Calculated properties

| Formula | Space group | Theory | Remark | Result |
|---|---|---|---|---|
| monoclinic Hf₂Ti₂P₅ | C2/m | PET-MAD-S 1.6 (machine-learned potential) | - | shear modulus (VRH average) 82.09 GPa; Young's modulus (Voigt–Reuss–Hill average) 196.4 GPa; max. Γ phonon freq. (computed cell) 391.2 cm-1; ΔE_mix vs. I4/m Ti₄P₅ and I4/m Hf₄P₅ 5.497 meV per atom; Poisson's ratio (Voigt–Reuss–Hill average) 0.197; longitudinal wave speed c_L in a polycrystal 5.897 km/s |
| tetragonal RuNiCuAl₂ | I4mm | PET-OMat-S (machine-learned potential) | - | shear modulus (VRH average) 70.55 GPa; Young's modulus (Voigt–Reuss–Hill average) 184.8 GPa; elastic stiffness coefficient c11 215.9 GPa; elastic stiffness coefficient c12 139.1 GPa; elastic stiffness coefficient c13 133.8 GPa; elastic stiffness coefficient c33 213.7 GPa |
| monoclinic Cs₄IrS₄ | C2/m | DFT (r2SCAN) | not the ground state | shear modulus (VRH average) 7.34 GPa; Young's modulus (Voigt–Reuss–Hill average) 19.16 GPa; max. Γ phonon freq. (computed cell) 374.1 cm-1; largest local magnetic moment (spin contribution) 1.379 μB; Poisson's ratio (Voigt–Reuss–Hill average) 0.305; longitudinal wave speed c_L in a polycrystal 2.449 km/s |
| cubic Ca₂AuGa | Fm3̄m | MACE-MPA-0 (machine-learned potential) | - | shear modulus (VRH average) 20.21 GPa; Young's modulus (Voigt–Reuss–Hill average) 51.85 GPa; elastic stiffness coefficient c11 55.22 GPa; elastic stiffness coefficient c12 32.11 GPa; elastic stiffness coefficient c44 29.38 GPa; Poisson's ratio (Voigt–Reuss–Hill average) 0.283 |
| rhombohedral ordered InP₀.₇₅Sb₀.₂₅ | R3m | PET-OMat-S (machine-learned potential) | - | shear modulus (VRH average) 19.55 GPa; Young's modulus (Voigt–Reuss–Hill average) 51.84 GPa; elastic stiffness coefficient c11 84.12 GPa; elastic stiffness coefficient c12 32.26 GPa; elastic stiffness coefficient c13 29.41 GPa; elastic stiffness coefficient c33 96.29 GPa |
| orthorhombic Y₃Cu₄SiGe₃ | Imm2 | SevenNet-0 (machine-learned potential) | - | shear modulus (VRH average) 37.05 GPa; Young's modulus (Voigt–Reuss–Hill average) 99.24 GPa; max. Γ phonon freq. (computed cell) 307.9 cm-1; ΔE_mix vs. Immm Y₃Cu₄Si₄ and Immm Y₃Cu₄Ge₄ 1.374 meV per atom; Poisson's ratio (Voigt–Reuss–Hill average) 0.339; longitudinal wave speed c_L in a polycrystal 4.814 km/s |
| CsKCdPb | Ama2 | MACE-MPA-0+D3(BJ) (machine-learned potential) | - | shear modulus (VRH average) 5.05 GPa; Young's modulus (Voigt–Reuss–Hill average) 13.26 GPa; Poisson's ratio (Voigt–Reuss–Hill average) 0.313 |
| InAl2P2Sb | P3m1 | SevenNet-0 (machine-learned potential) | - | shear modulus (VRH average) 21.32 GPa; Young's modulus (Voigt–Reuss–Hill average) 57.25 GPa; elastic stiffness coefficient c11 87.45 GPa; elastic stiffness coefficient c12 40.38 GPa; elastic stiffness coefficient c13 46.91 GPa; elastic stiffness coefficient c33 106.5 GPa |
| tetragonal ordered CdGe₀.₅Si₀.₅P₂ | I4̄ | MACE-MPA-0+D3(BJ) (machine-learned potential) | - | shear modulus (VRH average) 26.66 GPa; Young's modulus (Voigt–Reuss–Hill average) 72.06 GPa; elastic stiffness coefficient c11 124.1 GPa; elastic stiffness coefficient c12 76.91 GPa; elastic stiffness coefficient c13 69.15 GPa; elastic stiffness coefficient c33 80.67 GPa |
| hexagonal ordered HfSb₀.₂₅As₀.₂₅P₀.₅ | P6̄m2 | PET-OMAD-S (machine-learned potential) | - | shear modulus (VRH average) 76.62 GPa; Young's modulus (Voigt–Reuss–Hill average) 192.3 GPa; elastic stiffness coefficient c11 194.7 GPa; elastic stiffness coefficient c12 82.51 GPa; elastic stiffness coefficient c13 101.8 GPa; elastic stiffness coefficient c33 224.7 GPa |
| hexagonal BaAl₃GaO₇ | P6₃ | hybrid DFT (HSE06) | - | shear modulus (VRH average) 86.74 GPa; Young's modulus (Voigt–Reuss–Hill average) 221.1 GPa; ΔE_mix vs. P63/m BaGa₄O₇ and P63/m BaAl₄O₇ 11.62 meV per atom; Poisson's ratio (Voigt–Reuss–Hill average) 0.274; longitudinal wave speed c_L in a polycrystal 7.733 km/s; transverse elastic wave velocity in the polycrystal 4.312 km/s |
| monoclinic PbCd₃S₄ | Cm | DFT-PBEsol | - | shear modulus (VRH average) 12.39 GPa; Young's modulus (Voigt–Reuss–Hill average) 33.51 GPa; Poisson's ratio (Voigt–Reuss–Hill average) 0.352; longitudinal wave speed c_L in a polycrystal 3.128 km/s; transverse elastic wave velocity in the polycrystal 1.494 km/s; θ_D^el 170.7 K |